Simulation summary

At the r2SCAN level, cubic TiNbVAl (F-43m, No. 216) shows an electron occupation of the 3d subshell per titanium atom of 2.8, a normalized first moment of the occupied Ti 3d projected density of states about EF of -1.44 eV, an electron occupation of the 4d subshell per niobium atom of 4.5, a normalized first moment of the occupied Nb 4d projected density of states about EF of -1.59 eV, an electron occupation of the 3d subshell per vanadium atom of 3.8 and a normalized first moment of the occupied V 3d projected density of states about EF of -1.30 eV.
At the r2SCAN level, orthorhombic Y2CoIrGa4 (Amm2, No. 38) shows an electron occupation of the 4s subshell per gallium atom of 1.1, a normalized first moment of the occupied Ga 4s projected density of states about EF of -6.68 eV, an electron occupation of the 4p subshell per gallium atom of 2.2 and a normalized first moment of the occupied Ga 4p projected density of states about EF of -2.97 eV.